Calculated properties

compound	system	theory	remark	result
Mn diffusion in bulk Cu	-	rev-vdW-DF2	the same calculation in r2SCAN missed its lab check	Em of the Mn–vacancy complex on Cu sites 0.69 eV
Mn diffusion along the coincidence interface of Cu(111) with Ta-terminated WC-type TaN(0001)	matched at 4:3 surface cells, rotated by 30°, TaN strained by -0.6% and -0.6%	r²SCAN	this method missed its lab check; an idealized interface	diffusion barrier of the Mn_CuV_Cu pair along [-101] 0.75 eV; diffusion barrier of the Mn_CuV_Cu pair along [1-21] 0.75 eV